Compound	Symmetry	Case	Method	Remark	Result
CaGa$_{4}$O$_{7}$	C2/c	Cu at the Ga position (CuGa) (site 2 of 2), 1/8 substitution	r2SCAN+D3(BJ)-ATM	-	calculated energy gap between occupied and unoccupied states 0.744 eV
CdHgSSe	Cm	-	SG4	-	calculated energy gap between occupied and unoccupied states 0.000 eV
CaTiN$_{2}$	Pmmn	Si at the N position (SiN) (6-fold site), 1/16 substitution	BLYP	-	calculated energy gap between occupied and unoccupied states 0.000 eV
ScAgSnS$_{4}$	Imma	Ge at the Sn position (GeSn), 1/4 substitution	HISS	-	calculated energy gap between occupied and unoccupied states 1.206 eV
tetraarsenic triselenide (As$_{4}$Se$_{3}$)	R-3m	Si at the As position (SiAs) (3-fold site), 1/28 substitution	LDA	-	calculated energy gap between occupied and unoccupied states 0.000 eV
Sn$_{3}$Ge$_{8}$Si	P3m1	-	HSE12	-	calculated energy gap between occupied and unoccupied states 0.000 eV
CsVS$_{2}$O$_{8}$	P-3	-	HSE06	-	calculated energy gap between occupied and unoccupied states 3.220 eV; largest single-site spin moment (m$_{max}$) 1.682 Bohr magnetons
Ti3Pt2NiSi3	Imm2	neutral Si vacancy (next to 2 Ni, 2 Pt and 6 Ti), 36-atom cell	HSE06	doubtful: a missing or small moment may come from starting with too little spin, or none	calculated energy gap between occupied and unoccupied states 0.000 eV
AlB3N4	R3m	As substituting for N (site 2 of 4), 6.25% As	GFN1-xTB (tight binding)	-	calculated energy gap between occupied and unoccupied states 1.074 eV
Ge$_{2}$As$_{2}$Te$_{5}$	P-3m1	Lu at the Te position (LuTe) (next to 3 As), 20% Lu doping	HSE06	-	calculated energy gap between occupied and unoccupied states 0.000 eV
rhombohedral Bi2Te3	R-3m	Mn substituting for Bi, 1 in 14	AM05+U+SOC	doubtful: the moment doesn't fit the electron count, so bands are partly filled on this k-mesh	calculated energy gap between occupied and unoccupied states 0.000 eV
SnSi$_{13}$	Imm2	As at the Si position (AsSi) (site 1 of 7), 1/26 substitution	optB86b-vdW	-	calculated energy gap between occupied and unoccupied states 0.000 eV
AlSeI	C2/m	Bi at the Se position (BiSe), 1/12 substitution	DSH	-	calculated energy gap between occupied and unoccupied states 2.044 eV; net μ$_{spin}$ per cell 1 Bohr magnetons; largest single-site spin moment (m$_{max}$) 0.332 Bohr magnetons
rock-salt aluminium nitride	-	Mn at the Al position (MnAl), 1/16 substitution	HSE06	-	calculated energy gap between occupied and unoccupied states 1.595 eV; net μ$_{spin}$ per cell 2 Bohr magnetons; largest single-site spin moment (m$_{max}$) 1.969 Bohr magnetons
KGeCl3	P21/m	Ga substituting for Ge, 1 in 6	PBEsol	-	calculated energy gap between occupied and unoccupied states 0.684 eV
K$_{2}$LaO$_{6}$At	Fm-3m	-	HSE12	-	calculated energy gap between occupied and unoccupied states 3.035 eV
Ca2AgN	Cmcm	neutral silver self-interstitial, 32-site supercell	PBEsol	-	calculated energy gap between occupied and unoccupied states 0.000 eV
Sc3ZnN	Imma	Mo substituting for Sc (13-fold site), 4.17% Mo	optB88-vdW	-	calculated energy gap between occupied and unoccupied states 0.000 eV
SrScPO	Pmc2$_{1}$	neutral vacant O site (VO), 32-site supercell	DD-RSH-CAM	-	calculated energy gap between occupied and unoccupied states 1.690 eV
Sc$_{2}$Pd	Fd-3m	Co at the Pd position (CoPd), 1/8 substitution	PBEsol	-	calculated energy gap between occupied and unoccupied states 0.000 eV
In$_{2}$Ga$_{5}$As$_{2}$Sb$_{5}$	P1	Si at the Ga position (SiGa) (site 2 of 5), 1/10 substitution	HSE06	-	calculated energy gap between occupied and unoccupied states 0.000 eV
Ta$_{3}$Al$_{2}$C	P4$_{1}$32	-	HSE06	-	calculated energy gap between occupied and unoccupied states 0.000 eV
In$_{4}$NP$_{2}$As	Pm	Si at the As position (SiAs), 1/4 substitution	r²SCAN	-	calculated energy gap between occupied and unoccupied states 0.000 eV
Cu2SnS2Se	Cm	neutral Sn vacancy, 36-atom cell	SOGGA	-	calculated energy gap between occupied and unoccupied states 0.000 eV